Formula	Symmetry	Theory	Result
Au₂La₈Ru	C2/m	r2SCAN	field gradient Vzz (Au) 16.3 ×10²¹ V/m²; field gradient's asymmetry (Au) 0.15
IrTa₄W₃	Pmmm	r2SCAN	field gradient Vzz (Ir) 24.0 ×10²¹ V/m²; field gradient's asymmetry (Ir) 0.11; quadrupole coupling size (Ir) 473 MHz; highest NQR line (Ir) 237 MHz
AuCu₂S₄Si	I4̄2m	r2SCAN	field gradient Vzz (Au) 10.2 ×10²¹ V/m²; field gradient's asymmetry (Au) 0.00
FePd3Au	C2/c	r2SCAN	field gradient Vzz (Au) -9.28 ×10²¹ V/m²; field gradient's asymmetry (Au) 0.48; quadrupole coupling size (Au) 123 MHz; highest NQR line (Au) 63.7 MHz